DFT results

LDA run on rhombohedral In4NAs2Bi (R3m, No. 160), on the lattice of In4NAs2Sb finished: density of states within about 0.2 eV of the Fermi level = 0.151 states/eV per atom
MGGAC run on orthorhombic Ta6Te3S (Amm2, No. 38) (remark: doubtful) finished: density of states within about 0.2 eV of the Fermi level = 0.570 states/eV per atom
PBEsol run on cubic Ni3PtN (Pm-3m, No. 221) finished: density of states within about 0.2 eV of the Fermi level = 1.415 states/eV per atom, shear modulus (Hill average) = 74.70 GPa, Young's modulus (Hill average) = 204.6 GPa, elastic constant C11 = 396.3 GPa, elastic constant C12 = 193.9 GPa, elastic constant C44 = 60.86 GPa
rVV10 run on trigonal Hf2TiSe3Te3 (P3m1, No. 156) finished: density of states within about 0.2 eV of the Fermi level = 0.302 states/eV per atom, shear modulus (Hill average) = 20.29 GPa, Young's modulus (Hill average) = 50.25 GPa, elastic constant C11 = 87.43 GPa, elastic constant C12 = 19.30 GPa, elastic constant C13 = 12.83 GPa
r2SCAN run on delafossite PtCoO2 (remark: doubtful: the average over energy may be far from the value at the Fermi level itself, and can even change the other way) finished: density of states within about 0.2 eV of the Fermi level = 0.112 states/eV per atom
LDA run on TiTaSnSe6 (P3m1) finished: density of states within about 0.2 eV of the Fermi level = 0.370 states/eV per atom
PBEsol run on orthorhombic Si2CGe (Fmm2, No. 42), -0.8% uniaxial strain along [001] finished: density of states within about 0.2 eV of the Fermi level = 0.070 states/eV per atom, energy relative to the unstrained cell = 0.515 meV/atom, uniaxial stress, positive in tension = -1.289 GPa
r²SCAN+D3(BJ)-ATM run on hexagonal AgHfZn4 (P6/mmm, No. 191) finished: density of states within about 0.2 eV of the Fermi level = 0.373 states/eV per atom
HSEsol run on cubic Mg4LaY (F-43m, No. 216) finished: density of states within about 0.2 eV of the Fermi level = 0.767 states/eV per atom
HSE06+D3(BJ) run on 2H-tantalum diselenide finished: density of states within about 0.2 eV of the Fermi level = 0.647 states/eV per atom
PBEsol run on hexagonal LaPd2Al3 (P6/mmm, No. 191) finished: density of states within about 0.2 eV of the Fermi level = 0.476 states/eV per atom, shear modulus (Hill average) = 57.81 GPa, Young's modulus (Hill average) = 148.6 GPa, elastic constant C11 = 180.5 GPa, elastic constant C12 = 68.29 GPa, elastic constant C13 = 82.97 GPa
r2SCAN run on cubic RuAgGaAl (F-43m, No. 216) finished: density of states within about 0.2 eV of the Fermi level = 0.456 states/eV per atom, mean Fermi velocity = 6.549 10⁵ m/s, Drude plasma energy (mean over directions) = 6.420 eV, resistivity times mean free path, ρλ (mean over directions) = 9.232 10⁻¹⁶ Ω m²
BEEF-vdW run on Hf3STe5 (P3m1) finished: density of states within about 0.2 eV of the Fermi level = 0.234 states/eV per atom
SCAN+rVV10 run on β-magnesium silver antimonide, +0.75% biaxial strain in the (100) plane finished: density of states within about 0.2 eV of the Fermi level = 0.118 states/eV per atom, energy relative to the unstrained cell = 0.938 meV/atom, mean in-plane stress, positive in tension = 0.946 GPa
HISS run on rhombohedral GeSn9 (R3m, No. 160), +3% biaxial strain in the (0001) plane, other dimensions held finished: density of states within about 0.2 eV of the Fermi level = 0.043 states/eV per atom, energy relative to the unstrained cell = 21.62 meV/atom, mean in-plane stress, positive in tension = 3.240 GPa
r2SCAN run on tetragonal TiNb2Mn3 (P4/mmm, No. 123), +1% uniaxial strain along [100] finished: density of states within about 0.2 eV of the Fermi level = 0.524 states/eV per atom, spin polarisation near the Fermi level = -47.78 %, largest spin moment on one atom = 0.562 μB, energy relative to the unstrained cell = 1.445 meV/atom, uniaxial stress, positive in tension = 3.402 GPa